DFT results

cristobalite-type germanium dioxide (space group P4$_{1}$2$_{1}$2), substitutional Se on the O site (Se$_{\mathrm{O}}$), 1 in every 16 substituted
functional: SevenNet-0 (machine-learned potential)
substitution energy: 2.97 eV